{"formula": "Mg2ZnTe3", "sg": "Cc", "xc": "the study of doping limits (r2SCAN+rVV10, against HSE06's band edges)", "upper limit of the Fermi level under n-type doping, measured down from the CBM [eV]": 0.46, "p-type Fermi level limit above Ev [eV]": 0.05, "minimum of the electron and hole doping limits [eV]": 0.05}
{"formula": "Sb2AsSe2", "sg": "R-3m", "xc": "r2SCAN+D4", "ΔHf [eV/atom]": -0.1}